amorphous InGaZnO_x (In/Ga/Zn molar ratio 2/3/1), O atom (bonded to 2 In and 1 Ga at 1.89 to 2.13 Å), melt-quench model no. 1, without defects | LAK on r2SCAN geometries (remark: such values missed their lab check; a learned potential made the glass) | ¹⁷O NMR quadrupolar coupling parameter C_Q 4.68 MHz
interstitial Cl in amorphous InGaZnO4, charge -1, as a chloride ion, with Cl bonded to In at 2.47 Å, In at 2.68 Å, Zn at 2.70 Å, In at 2.82 Å | DFT-r2SCAN (remark: a learned potential made the glass) | harmonic wavenumber of the highest localised defect vibration (host immobilised) 283 cm^-1 | AIM charge q(Cl) of that atom -0.66 e
diamond cubic silicon, Yᵢ, overall spin moment 0 μB when the defect charge is +3, 1 μB when it is +2 | HISS (remark: such values missed their lab check) | E(q = +3, R_eq of q = +2) − E(q = +3, R_eq of q = +3) 0.08 eV | S (q = +3, from the q = +2 geometry) 2.4 | effective vibrational energy ħΩ of the charge +3 state along the +3/+2 configuration coordinate 31 meV | E(q = +2, R_eq of q = +3) − E(q = +2, R_eq of q = +2) 0.07 eV | S (q = +2, from the q = +3 geometry) 2.3 | effective vibrational energy ħΩ of the charge +2 state along the +3/+2 configuration coordinate 31 meV
rhombohedral nickel carbide | RPBE//rev-vdW-DF2 (remark: not checked against measurements) | harmonic formation enthalpy at 298 K 0.052 eV per atom
H at the Ir(111)/TiN(111) coincidence interface with Ti-terminated TiN, interfacial solute density of one atom per 1.02 nm², 16:13 surface cells in coincidence at 13.9°, TiN side strained by 0.8% and 0.8% | RPBE (remark: the same calculation in r2SCAN missed its lab check; an idealized interface, with no sites tried inside the TiN; the conductor would break within itself first) | Rice-Wang ΔW_sep per solute, solute retained on the cleaved TiN surface (< 0 embrittling) -1.54 eV
gas-phase dissociation InMe2(NSi2H6) → InMe2 + NSi2H6 | CCSD(T)//ωB97X-D3(BJ) (remark: not checked against measurements) | D_0 3.83 eV
the aqueous equilibrium [TeO(OH)5]⁻ + H3PO4 ⇌ [Te(HPO4)(OH)5]⁻ + H2O, ligand, in any protonation state: phosphate | ωB97M-V/SMD//B3LYP-D4 with no outer waters (remark: not checked against measurements, and ωB97M-V/SMD's mean absolute error on binding constants is 8.1 log units) | log10(K_eq) at T = 25 °C 8.3 | Δ_rG⦵(25 °C) -47.5 kJ/mol
single Cu adatom on the Cu/Ru(0001) surface alloy with 25% Cu in the top layer | r2SCAN+rVV10 (remark: not checked against measurements; the slab's magnetism may be an artefact; the added element's arrangement is assumed) | lowest hopping diffusion barrier 0.183 eV
As2Se3 (space group C2/m), Si on Se's site, on the 4i site with 3 As neighbours at a mean 2.64 Å | DFT-HSE06 (remark: this method missed its lab check) | (0/-2) thermodynamic transition level above the valence band edge 0.50 eV | (0/-2) thermodynamic transition level below the conduction band edge 0.52 eV
(101)-oriented alpha-cristobalite SiO₂ with 4.9 Q3 Si-OH surface sites per nm², band of the O-H stretch of hydrogen-bonded OH bonded to Si (the higher in wavenumber of 2 such; one mode per cell) at the reacting site after the step Hf-O-H* + SiCl4 → Hf-O-SiCl3* + HCl (earlier: HfCl4 binds at O-H and loses Cl as HCl, then H2O replaces the grafted group's Cl with OH, releasing HCl (three times)), lateral cell size 1.6 nm² | DFT-PBEsol (remark: not checked against measurements; a dipole slope is far from the other methods'; the product may have lower forms; rough, from few k-points) | infrared band strength per cell, summed over the two in-plane axes 740 km/mol
amorphous InGaZnO_x (In/Ga/Zn molar ratio 2/1/3), O atom (neighbours Zn at 1.92 Å (which has 4 O), Ga at 1.97 Å (5 O), In at 2.06 Å (5 O); 2.42 Å from the defect) at an O vacancy holding one H (charge -1; as H on metal; the missing O was bonded to 2 In and 2 Zn; nearest metals Zn at 1.9 Å, In at 1.9 Å, Zn at 2.3 Å, In at 2.6 Å and Zn at 3.7 Å) | DFT-r2SCAN (remark: not checked against measurements; a learned potential made the glass; it may ionize in a larger cell; metals trap two of the electrons, and in HSE06 such forms are almost never as stable as charge +1; without the cell's charged background, about 0.2 eV higher per unit of positive charge; with the core hole its sign may differ) | initial-state ΔBE(O 1s) vs. the O mean in the defect-free film -0.76 eV | O 1s BE shift (initial state only, same atom, defective minus pristine) -0.69 eV
dissociation of adsorbed C₂H₂ into 2 adsorbed CH on Rh(111) at an O precoverage of 11.9 nm⁻², simulation cell of 1.01 nm² in the surface plane | r2SCAN+rVV10//rev-vdW-DF2 (remark: the same calculation in rev-vdW-DF2 missed its lab check on clean surfaces' barriers; the layer rearranges into a higher form than its reference, and a lower one may exist; any barrier to entering the layer is left out; the slab's lower magnetic state isn't used) | transition-state level on the energy profile, with the gas-phase reactant as zero -0.53 eV
monoclinic (P21/c) ZrO2 with Cd on 9.38% of the cation sites and compensating vacancies on 4.69% of the O sites, stress-free, one quasi-random Zr29Cd3O61 cell | r2SCAN+rVV10 | average Bader charge per Cd atom 1.33 e | average Bader charge per Zr atom 2.67 e | average Bader charge per O atom -1.34 e
gaseous AlCl(NH3), name: amminechloroaluminium | binary-encounter-Bethe (BEB) theory on Hartree-Fock orbitals with an ωB97M-V threshold (remark: not checked against measurements) | total electron-impact ionization cross section at 8 eV 0.0963 Å² | total electron-impact ionization cross section at 10 eV 0.936 Å² | total electron-impact ionization cross section at 12 eV 1.73 Å² | total electron-impact ionization cross section at 15 eV 3.33 Å² | total electron-impact ionization cross section at 20 eV 5.56 Å² | total electron-impact ionization cross section at 30 eV 8.30 Å²
wurtzite AlN (space group P63mc), O on N's site next to Si on Al's site, in its lowest form at each charge | DFT-HSE06 (remark: not checked against measurements) | Ω_rel at q = 0 2.3 Å³ | formation energy sensitivity to equibiaxial tensile strain in the (001) plane for the defect with charge 0, ∂E_form/∂ε -49 meV/% | strain derivative of the defect formation energy for uniaxial stress along [100] (tensile strain positive), charge state 0, minimum over defect orientations -47 meV/% | dE_f/dε for uniaxial stress ∥ [100] (ε > 0 in tension, q = 0, max. over orientations) 43 meV/%
wurtzite gallium nitride (space group P6₃mc), Hᵢ–Fe_Ga center, charge 0, Cs symmetry, local vibrational mode: the highest of 4, mainly a stretch of N-H | PBEsol at r2SCAN's lattice | vibrational frequency in the harmonic approximation 3018 cm^-1
gaseous In(CF3)2, name: bis(trifluoromethyl)indium | ωB97M-V//ωB97X-D3(BJ) | In 5p weight in the hole orbital created by vertical ionization 34 % | In 5s weight in the hole orbital created by vertical ionization 29 % | C 2p weight in the hole orbital created by vertical ionization 11 % | F 2p weight in the hole orbital created by vertical ionization 10 % | C 2s weight in the hole orbital created by vertical ionization 8 % | proportion of the orbital vacated on vertical ionisation lying outside the occupied shells of the free atoms 8 %
gas-phase dissociative electron attachment e⁻ + BMe2(OSiH3) → BMe(OSiH3) + CH3⁻ | CCSD(T)//ωB97X-D3(BJ) (remark: not checked against measurements) | 0 K thermochemical threshold energy 4.28 eV
substitutional Ag impurity at a lattice site 1.9 Å beneath the (100) surface of Pd | BEEF-vdW on rescaled rev-vdW-DF2 geometries (remark: the same calculation in rev-vdW-DF2 missed its lab check on pure metals) | E_sub (Ag replacing Pd, solid Ag and Pd as references) -0.10 eV | E_segr from a like site at 3.9 Å depth to this site (negative if exothermic) -0.03 eV
cubic zinc selenide (space group F-43m), (111) intrinsic stacking fault, free-electron density of 10×10²⁰ /cm³ | DFT-r2SCAN (remark: not checked against measurements) | planar fault energy 27.3 mJ/m²
monoclinic zirconia, Ag_Zr, lowest formation energy configuration for each q | DFT-HSE06 (remark: the supercell may bias an open shell's anisotropy; not checked against measurements) | ΔE_f (q = -2, E_F = E_VBM) at a hydrostatic volume change ΔV/V_0 = -1.5% 124 meV | ΔE_f (q = -2, E_F = E_VBM) at a hydrostatic volume change ΔV/V_0 = +1.5% -116 meV | change in defect formation energy at -2% biaxial strain in the (001) plane for charge state -2, with the Fermi level at the VBM 553 meV | change in defect formation energy at +2% biaxial strain in the (001) plane for charge state -2, with the Fermi level at the VBM -434 meV | change in defect formation energy at -1% strain under uniaxial stress along [100], charge state -2, Fermi level at the VBM 80 meV | change in defect formation energy at +1% strain under uniaxial stress along [100], charge state -2, Fermi level at the VBM -89 meV
the third transition state in the aqueous cleavage of the Ge-O bond of Ge(OH)3-OGe(OH)3 (a cluster model of GeO2) by acid hydrolysis with H3O⁺, 3 further explicit waters, etchant at 1 mol/L, associative path; at this point: H transfer | B3LYP-D4/C-PCM | Ge-O bond distance (bond to the leaving group) 2.059 Å | imaginary frequency (absolute value) 548 cm^-1
4H-silicon carbide (space group P6₃mc), V_C–As_Si center, 4H polytype, charge 0, spin 1/2, on the hexagonal site of Si and the quasi-cubic site of C, about Cs symmetry, nucleus: C with 4 Si at 1.87 to 1.91 Å, 4.8 Å from the atom with the most spin, mean of 2 alike | PBEsol on HSE06 geometries | isotropic HFCC for ¹³C 30.0 MHz | anisotropic ¹³C HFC A_aniso (A∥ = A_iso + 2A_aniso) 3.52 MHz | integrated spin magnetization in the atom's Voronoi volume 0.040 electrons
thermal ALD of NiSi2 on Si-terminated NiSi2(111) from Ni(iPr-dad)2, then SiH4, then H2, doses: 10 Pa for 2 s then 100 Pa for 10 s then 100 Pa for 10 s, with 5 s purges, iPr-dad: 1,4-diisopropyl-1,4-diazabutadiene | a mean-field microkinetic model on r2SCAN+rVV10//rev-vdW-DF2 (worse than guessing on published processes) (remark: this model missed its lab check; growth from the precursor alone may be false; the model has no sink for the precursor's carbon, so any that stays limits growth; self-limited growth, with solid SiC favoured) | net per-cycle Ni growth at 400 °C 0.26 atoms/nm² | net per-cycle Si growth at 400 °C 0.51 atoms/nm²
N_O in amorphous In-Zn oxide (In:Zn = 2:1), O site, d(O–In) = 2.07, 2.15, 2.23, 2.52 Å in the pristine structure | DFT-r2SCAN (remark: a learned potential made the glass; not checked against measurements, and a related check on crystals missed; the RPA puts such levels lower in energy; one site in one model) | (+1/-1) thermodynamic transition level below the conduction band edge 0.01 eV
the gas-phase dissociative ionization e⁻ + MoCl4(OiPr) → MoCl3(OiPr) + Cl⁺ + 2 e⁻ | ωB97M-V//ωB97X-D3(BJ) (remark: not checked against measurements) | 0 K thermochemical threshold energy 15.27 eV
gaseous BCl(NH3), name: amminechloroboron | ωB97M-V without VV10//ωB97X-D3(BJ) (remark: not checked against measurements) | mean static electronic polarisability 8.78 Å³
aqueous cleavage of the Si-O bond of Si(CH3)3-OSi(OH)3 (a cluster model of a silylated oxide or low-k film) by water (helped by HF), extra explicit H2O: 3, etchant: 1 mol/L, pathway: direct, no adduct | ωB97M-V/C-PCM//B3LYP-D4 (remark: this method missed its lab check) | Gibbs free energy of the reactant complex relative to the separated reactants at 25 °C 34.3 kJ/mol | Gibbs energy of the transition state relative to the separated reactants (Si-O forms, Si-O breaks and H transfer, 25 °C) 117.8 kJ/mol | Gibbs energy ΔG of the post-reactive complex relative to the reactants at infinite separation (25 °C) 44.8 kJ/mol
H interstitial in amorphous In-Zn-O (In:Zn = 1:1), Δμ = 0 relative to ½H₂, E_F = CBM, sample 7 with 162 atoms | DD-PBE0 (remark: a learned potential made the glass; the activation energy is too high, to judge by measurements) | formation energy of the most stable site plus percolation barrier for migration, charge +1 0.05 eV
reaction Mn₂(CO)₁₀(cr) = Mn₂(CO)₁₀(g), molecular crystal, sp. gr. C2/c, Z(primitive) = 2 | r2SCAN+rVV10//rev-vdW-DF2 (remark: the same calculation in rev-vdW-DF2 missed its lab check on differences between like compounds) | sublimation energy excluding zero-point and thermal contributions 98.5 kJ/mol | subl. enthalpy (298 K) 93.7 kJ/mol
O₂CH⁻ formation by electron attachment to gas-phase HCOOH with loss of a neutral hydrogen atom, parent molecule: formic acid | CCSD(T)//ωB97X-D3(BJ) (remark: not checked against measurements) | 0 K thermochemical threshold energy 1.25 eV
Ir (space group Fm-3m), Li on Ir's site at the coherent twin boundary on (111) | DFT-r2SCAN | Bader charge of Li at the site nearest the fault plane 0.85 e | d_min(Li–X) at the site nearest the fault plane, X = any neighboring atom 2.702 Å | lithium Bader net charge away from the fault (bulk-like site) 0.85 e | d_NN(Li) far from the fault 2.696 Å | relaxation volume at a bulk-like site far from the fault plane -2.7 Å³